Simulation summary

crystal	symmetry	case	functional	remark	formation enthalpy [eV atom⁻¹]	experimental value
Pb2CGe	P-4m2	-	PBEsol	-	1.03	-
LaVSi3	P63/mmc, #194	-	PBE	-	-0.59	-
ordered Sb2Se1.5Te1.5	C2/m, #12	-	PBE	doubtful: it includes the strain energy of another functional's geometry	-0.17	-
4H-carborundum	-	initial structure: P63mc	PBEsol	-	-0.27	formation enthalpy -66.6 kJ/mol (4H)
Sr2ZrTiO6	Pmm2	-	SevenNet-0+D3(BJ) (machine-learned potential)	-	-3.27	-
Hf2CN	R-3m, #166	-	PBEsol	-	-1.67	-
NbSiCSn	Cm, #8	-	PET-OMat-S (machine-learned potential)	-	0.40	-
B2NAs	P-6m2, #187	-	SevenNet-0 (machine-learned potential)	doubtful: it includes the strain energy of another functional's geometry	0.72	-